DFT results

When the indium aluminum sulfide InAl4S7 in #31 is calculated with DFT-r2SCAN, the ∂E_g/∂p is -7.4 meV/GPa, the calculated volume deformation potential of the band gap a_V is 0.17 eV, the calculated direct band gap deformation potential ∂E_g,dir/∂ln V is -0.31 eV, the logarithmic volume derivative of the magnetic moment is 0.21 and the bulk modulus −V(∂P/∂V) is 23.1 GPa.
When the calcium gallium iridium oxide Ca2GaIrO6 in #14 is calculated with DFT-r2SCAN, the ∂E_g/∂p is -6.6 meV/GPa, the calculated volume deformation potential of the band gap a_V is 1.20 eV, the calculated direct band gap deformation potential ∂E_g,dir/∂ln V is 1.11 eV, the logarithmic volume derivative of the magnetic moment is 0.26 and the bulk modulus −V(∂P/∂V) is 181 GPa.
We ran DFT-r2SCAN on the barium platinum oxide Ba5Pt2O9 in #150 and found that its ∂E_g/∂p is 11.7 meV/GPa, its calculated volume deformation potential of the band gap a_V is -0.99 eV, its calculated direct band gap deformation potential ∂E_g,dir/∂ln V is -1.27 eV and its bulk modulus −V(∂P/∂V) is 84.8 GPa.
We ran r²SCAN+rVV10 on Nd3CuSnSe7 in P63 (remark: 4f levels left out) and found that its ∂E_g/∂p is 21.0 meV/GPa, its calculated volume deformation potential of the band gap a_V is -1.11 eV, its calculated direct band gap deformation potential ∂E_g,dir/∂ln V is -1.26 eV and its bulk modulus −V(∂P/∂V) is 53.2 GPa.